DFT results

bare Si0.5Ge0.5(100), with buckled dimers (p(2×2)), N atom (bonded to 2 C, and to Si of the surface) of intact adsorbed pyridine, coverage 0.82 per nm²; r²SCAN ΔSCF on r²SCAN+rVV10 geometries (remark: not checked against measurements; one random arrangement of the alloy); initial-state part of the N 1s shift (relative to N bonded to 2 C in gaseous pyridine) 3.50 eV
Ru(0001)-(1×1)-H with H in all fcc hollows, N atom (in C11H24HfN3, which has no bond to the surface; bonded to 2 C and Hf; one of 2 alike) of reacted HfCp(NMe2)3 (turned into C11H24HfN3 (with H from the slab, with no bond to the surface)), surface coverage 0.99 nm⁻²; r²SCAN ΔSCF on r²SCAN+rVV10 geometries (remark: not checked against measurements; other products may be lower); initial-state part of the N 1s shift (relative to N bonded to 2 C and Hf in gaseous HfCp(NMe2)3, after adding the adsorbate-free surface's work function) 2.65 eV
Si3N4 on the polar faces of Al0.25Ga0.75N, N atom (bonded to 1 H at 1.02 Å and 3 Si at 1.79 to 1.91 Å; 3.4 Å from the defect's centre; 3.2 Å into the amorphous Si3N4 from the interface at the metal face (0001) of Al0.25Ga0.75N) at an N vacancy (charge 0; spin moment 1 μB; 3.4 Å into the amorphous Si3N4 from the interface at the metal face (0001) of Al0.25Ga0.75N) in a stack; PBEsol ΔSCF on HSE06 geometries (remark: atoms' shifts narrowly missed their lab check; one small model of the interface; includes this model's interface dipole); N 1s initial-state shift with respect to the average binding energy in the interior of the Al0.25Ga0.75N without the defect 1.41 eV; screening contribution to the N 1s core-level shift, referenced to the average inside the Al0.25Ga0.75N without the defect 0.84 eV
bare Si(100), with buckled dimers (p(2×2)), N atom (bonded to O and N, and to Si of the surface) of intact adsorbed N2O, coverage 0.85 per nm²; r²SCAN ΔSCF on r²SCAN+rVV10 geometries (remark: not checked against measurements; at best metastable, as a reacted form is lower); initial-state part of the N 1s shift (relative to N bonded to N and O in gaseous N2O) -1.42 eV
bare TiN(100), N atom (bonded to 2 C and Si) of intact adsorbed SiH3(NiPr2), coverage 0.86 per nm²; r²SCAN ΔSCF on r²SCAN+rVV10 geometries (remark: not checked against measurements); initial-state part of the N 1s shift (relative to N bonded to 2 C and Si in gaseous SiH3(NiPr2), after adding the adsorbate-free surface's work function) 0.48 eV
SiO2 on Si3N4, N atom (bonded to 3 Si at 1.70 to 1.79 Å; 3.3 Å from the defect's centre; 3.7 Å into the amorphous Si3N4 from the interface) at an N vacancy (charge 0; spin moment 1 μB; 5.8 Å into the amorphous Si3N4 from the interface) in a stack; PBEsol ΔSCF on HSE06 geometries (remark: atoms' shifts narrowly missed their lab check; one small model of the interface; atoms move off their sites); initial-state N 1s binding energy shift relative to the same atom in the defect-free structure -0.26 eV; N 1s chemical shift due to final-state effects, relative to the same atom in the defect-free system 0.01 eV
pristine Rh(111), N atom (bonded to 2 C and Hf) of intact adsorbed Hf(NMe2)4, surface coverage 1.01 nm⁻²; r²SCAN ΔSCF on r²SCAN+rVV10 geometries (remark: not checked against measurements); N 1s BE shift (initial-state only, adsorbate-free surface WF added, vs. N bound to 2 C and Hf in Hf(NMe2)4 gas) 1.70 eV
clean m-HfO2(-111), N atom (bonded to N) of intact adsorbed N2O, surface coverage 0.76 nm⁻²; r²SCAN ΔSCF on r²SCAN+rVV10 geometries (remark: not checked against measurements); initial-state part of the N 1s XPS chemical shift relative to nitrogen bonded to one neighboring nitrogen in N2O vapor 0.99 eV
clean CoSi2(111) surface with Si–Co–Si trilayer termination, N atom (bonded to 2 C and Hf) of intact adsorbed Hf(NEtMe)4, surface coverage 0.91 nm⁻²; r²SCAN ΔSCF on r²SCAN+rVV10 geometries (remark: not checked against measurements); initial-state part of the N 1s shift (relative to N bonded to 2 C and Hf in gaseous Hf(NEtMe)4, after adding the adsorbate-free surface's work function) 2.12 eV
β-Ga2O3 (space group C2/m, no. 12), (N_O + N_O) complex, charge +2, on the O site with 3 Ga at 1.84 to 1.94 Å, atom: N with 1 N at 1.25 Å and 2 Ga at 1.99 to 2.18 Å, part of the defect; r²SCAN ΔSCF (remark: such values missed their lab check); initial-state contribution to the N 1s core-level shift relative to substitutional N on the O site in charge state -1 4.90 eV
trimethylsilylated α-cristobalite SiO2(101) (2.4 OSiMe3/nm², 2.4 OH/nm²), N atom (in F2N; bonded to 2 F, and to C of the surface) of reacted NF3 (split into CH3F2N (with CH3 from the slab, with no bond to the surface) and F (on Si)), surface coverage 0.61 nm⁻²; r²SCAN ΔSCF on r²SCAN+rVV10 geometries (remark: not checked against measurements; one of several forms of this termination; other products may be lower); initial-state N 1s chemical shift referenced to N bonded to 3 F atoms in the free NF3 molecule -3.82 eV